Crystal, Space group, System, observed, Functional, Result
NaNiGa2, Cmcm, -, -, r2SCAN+rVV10, rigidity modulus 29 GPa; Young's modulus 65 GPa
As5HfTa4, I41, (312) slab, -, r2SCAN+rVV10, surface formation energy 2.07 J m⁻²
OsSb3, Im-3, -, -, r²SCAN, cell volume per atom 25.7 Å3/atom
Ag2MgTe2, R-3m, (10-11) slab, -, r2SCAN+rVV10, surface formation energy 0.51 J m⁻²
Co3CuNi2Pt3, C2, -, -, r²SCAN, magnetic moment per atom 0.95 μB/atom
BeSiY, P-6m2, -, -, r²SCAN, compression modulus 98 GPa
K12MoO6, R-3, -, -, r²SCAN, rigidity modulus 3 GPa; Young's modulus 8 GPa
F6Li3U, Cmcm, -, -, r2SCAN+U, calculated density 5.86 g/cm³; decomposition energy (negative if stable) 38 meV atom⁻¹
ordered inverse spinel magnesium orthostannate, P4122, -, "Mg2SnO4 (spinel, Fd-3m): density = 4.864 g/cm³ (X-ray density)", r²SCAN, calculated density 4.76 g/cm³; decomposition energy (negative if stable) -11 meV atom⁻¹; cohesive energy 5.09 eV/atom
MgZn4O5, P3m1, -, -, "derived from AMSET without the carriers' screening of phonons (r2SCAN's bands fitted to HSE06's, with spin-orbit coupling), and from the phonons' Boltzmann equation (r2SCAN)", "ZT_max (p-type, T = 900 K, κph scaled from 300 K) 0.040"
InNNb3, Cmcm, -, -, r²SCAN, cell volume per atom 16.0 Å3/atom
Te2Se, P21/c, (001) surface, -, r²SCAN, ionization energy 4.96 eV
AsGe5Te4, I4/mmm, -, -, r2SCAN+rVV10, "width of the photon-energy interval showing hyperbolic behaviour 0.09 eV; C* (CIE L*C*h) 2; L* value 91; redness (a*) 2; b* color value (+ yellow, − blue) -1; lowest principal plasma energy 2.33 eV"
tetragonal thallium indium selenide, I4/mcm, temperature: 300, -, r2SCAN+rVV10, "lattice contribution to the thermal conductivity at room temperature, maximized over direction (Boltzmann equation, r2SCAN functional) 1.49 W/(m·K); average lattice thermal conductivity κL at room temperature without isotope scattering (Boltzmann transport equation, r2SCAN) 0.75 W/(m·K); r2SCAN BTE 4ph share of heat-carrying phonon scattering at room temperature 32.0 %; mean free path above which phonons carry half of the heat at room temperature (Boltzmann transport, r²SCAN) 4.2 nm; BTE-calculated LTC along the a axis at room temperature using r2SCAN 0.38 W/(m·K); component of the lattice thermal conductivity tensor along b at room temperature (DFT-r2SCAN, BTE) 0.38 W/(m·K)"
YTiTaO6, Pna21, -, -, G0W0@r2SCAN (with r2SCAN's spin-orbit coupling added), theoretical lowest direct energy gap at the G0W0 level including spin–orbit interaction 5.16 eV; theoretical difference between the direct and fundamental band gaps (G0W0+SOC) 0.00 eV
La2PbTe4, I-42d, -, -, r²SCAN, ΔHf -1.45 eV/atom
ErHg2Mg, Fm-3m, (211) slab, -, LDA, WF 3.92 eV
Ni5CoS4, C2, "(100) surface, no spin", -, PBEsol, WF 4.73 eV
IrTe2, Pnma, start: r²SCAN, -, G0W0@r2SCAN, τe at 2 eV (G₀W₀) 6.9 fs; electron inelastic mean free path λ at 2 eV in the G0W0 approximation 2.6 nm; inelastic lifetime τ of 2 eV holes in the G0W0 approximation 6.7 fs; hole IMFP at 2 eV (G0W0) 1.7 nm; electron inelastic mean free path λ at 5 eV in the G0W0 approximation 1.7 nm
ferroelectric strontium bismuth tantalum oxide, -, (511) slab, -, r²SCAN, surface formation energy 1.13 J m⁻²
Li2NaO4P, Pmn21, -, -, "r2SCAN, for one domain at 0 K", absolute c-axis piezoelectric strain coefficient d33 7.2 pC/N
In4S3, C2/m, "temperature: 600, bands: hse06, carriers: holes, doping: 19", -, strained cells' stresses (r2SCAN), longitudinal elastic constant cl (input to AMSET) 43 GPa
Ag2HgSiTe4, Pc, -, -, r²SCAN, "BTE-calculated LTC along the a axis at room temperature using r2SCAN 0.47 W/(m·K); component of the lattice thermal conductivity tensor along b at room temperature (DFT-r2SCAN, BTE) 0.41 W/(m·K); c-axis phonon thermal conductivity κph at room temperature (Boltzmann transport equation, r²SCAN meta-GGA) 0.47 W/(m·K); mean free path above which phonons carry half of the heat at room temperature (Boltzmann transport, r²SCAN) 49.4 nm; average lattice thermal conductivity κL at room temperature without isotope scattering (Boltzmann transport equation, r2SCAN) 0.45 W/(m·K); r2SCAN BTE 4ph share of heat-carrying phonon scattering at room temperature 28.7 %"
HgMoO6Ti, Pbcn, -, -, r2SCANh, cell volume per atom 12.0 Å3/atom